According to r²SCAN+rVV10, H2 adsorbed on a full inhibitor layer of benzotriazole (bound by benzotriazole + OH* → C6H4N3* + H2O; 2.1 per nm²) on a-SiO$_2$ with a surface OH coverage of 4.1 per nm² (surface cell area 1.45 nm²) (remark: one patch of a glass that a learned potential made; the slab has a lower form) has a change in the cell's dipole moment on adsorption (positive if its positive end points outward) of -0.05 e Å, a zero-point correction to the adsorption energy of 0.04 eV and a harmonic entropy of adsorption (250 °C, 1 bar) of -59 J/(mol K).
According to r²SCAN+rVV10, H2 adsorbed on β-Si3N4(0001) with 6.0 OH and 6.0 NH per nm², carrying the product of O-H* + MoF6 → O-MoF5* + HF (surface cell area 1.50 nm²) (remark: the slab has a lower form) has a change in the cell's dipole moment on adsorption (positive if its positive end points outward) of 0.07 e Å, a zero-point correction to the adsorption energy of 0.05 eV and a harmonic entropy of adsorption (250 °C, 1 bar) of -70 J/(mol K).